Simulation summary

NH2/NH-terminated a-Si3N4 after NH2 → F exchange at 0.9 sites/nm² (rearranged structure), periodic surface cell, 1.16 nm² in area by r²SCAN+rVV10 (remark: one patch of a glass that a learned potential made) → shift of the vacuum level from the unmodified surface (against the potential deep in the slab) 0.07 eV
hydroxylated bixbyite In2O3(111), with 3.4 bridging OH per nm², after replacing 1.1 OH per nm² by F, 1.78 nm² cell by rev-vdW-DF2//r²SCAN+rVV10 → shift of the vacuum level from the unmodified surface (against the potential deep in the slab) 0.50 eV
initially bare amorphous InGaZnO4, after adsorbing 6.0 HF per nm², 1.16 nm² cell by rev-vdW-DF2//r²SCAN+rVV10 (remark: a rebuilt layer, which a real surface needn't reach; one patch of a glass that a learned potential made) → shift of the vacuum level from the unmodified surface (against the potential deep in the slab) -0.80 eV
initially bare anatase TiO2(101), after replacing 1.7 O per nm² by S, periodic surface cell, 1.16 nm² in area by RPBE//r²SCAN+rVV10 → shift of the vacuum level from the unmodified surface (against the potential deep in the slab) 0.34 eV
a rearranged form of fluorinated β-Ga2O3(010), with terminal F and bridging F, after replacing 2.2 O per nm² by 2 F each, 1.37 nm² cell by r²SCAN+rVV10 (remark: a rebuilt layer, which a real surface needn't reach) → shift of the vacuum level from the unmodified surface (against the potential deep in the slab) 0.23 eV
Si(100)-(2×1), with one H on each dimer atom, after replacing 0.8 H per nm² by Br, 1.18 nm² cell by RPBE//r²SCAN+rVV10 (remark: r2SCAN+rVV10 missed its lab check on level shifts) → shift of the vacuum level from the unmodified surface (against the potential deep in the slab) 0.19 eV
fluorinated monoclinic-phase HfO2(-111) in a rearranged configuration carrying F, with O atoms replaced at an areal density of 2.3 nm⁻², each by 2 F, periodic surface cell, 1.31 nm² in area by r²SCAN+rVV10 (remark: a rebuilt layer, which a real surface needn't reach) → shift of the vacuum level from the unmodified surface (against the potential deep in the slab) -0.87 eV
rearranged OH-terminated amorphous SiO2 after adsorption of 2.8 HF/nm², periodic surface cell, 1.45 nm² in area by HSE06//r²SCAN+rVV10 (remark: a rebuilt layer, which a real surface needn't reach; one patch of a glass that a learned potential made) → shift of the vacuum level from the unmodified surface (against the potential deep in the slab) 0.72 eV
initially clean monoclinic ZrO2(-111) with 3.0 O per nm² each replaced by 2 Cl, periodic surface cell, 1.33 nm² in area by rev-vdW-DF2//r²SCAN+rVV10 → shift of the vacuum level from the unmodified surface (against the potential deep in the slab) 1.15 eV
initially bare wurtzite ZnO(10-10) with 3.0 O/nm² each replaced by 2 F, periodic surface cell, 1.34 nm² in area by HSE06//r²SCAN+rVV10 → shift of the vacuum level from the unmodified surface (against the potential deep in the slab) 0.94 eV
Si0.5Ge0.5(100)-(2×1), with one H on each dimer atom, after replacing 6.5 H per nm² by I, 1.23 nm² cell by rev-vdW-DF2//r²SCAN+rVV10 (remark: one random arrangement of the alloy; r2SCAN+rVV10 missed its lab check on level shifts) → shift of the vacuum level from the unmodified surface (against the potential deep in the slab) 0.63 eV
MgO(111) (hydroxylated, initial bridging OH: 13.1 nm⁻², OH replaced by Cl: 13.1 nm⁻²), periodic surface cell, 0.92 nm² in area by rev-vdW-DF2//r²SCAN+rVV10 (remark: a rebuilt layer, which a real surface needn't reach) → shift of the vacuum level from the unmodified surface (against the potential deep in the slab) 3.71 eV
AlN(0001) with a mixed termination of 75% Al–NH2 and 25% Al–NH3, after Br replaces 1.0 × 10¹⁴ NH2 per cm², periodic surface cell, 1.00 nm² in area by rev-vdW-DF2//r²SCAN+rVV10 (remark: the polar slab has an unscreened field) → shift of the vacuum level from the unmodified surface (against the potential deep in the slab) 0.57 eV
initially clean InP(110) with 6.1 adsorbed HBr molecules per nm², periodic surface cell, 1.47 nm² in area by r²SCAN+rVV10 (remark: a rebuilt layer, which a real surface needn't reach; this method missed its lab check on level shifts) → shift of the vacuum level from the unmodified surface (against the potential deep in the slab) 1.53 eV
fluorine-covered rutile SnO2(110) carrying 4.7 terminally bound and 4.7 bridge-bonded F per nm², onto which 4.7 HF per nm² have been adsorbed, periodic surface cell, 1.29 nm² in area by HSE06//r²SCAN+rVV10 (remark: a rebuilt layer, which a real surface needn't reach; sensitive to the slab's thickness) → shift of the vacuum level from the unmodified surface (against the potential deep in the slab) -0.32 eV
rearranged configuration of the OH-covered amorphous Al2O3 surface after exchange of 5.4 OH groups per nm² for Cl, periodic surface cell, 1.11 nm² in area by r²SCAN+rVV10 (remark: a rebuilt layer, which a real surface needn't reach; one patch of a glass that a learned potential made) → shift of the vacuum level from the unmodified surface (against the potential deep in the slab) 2.82 eV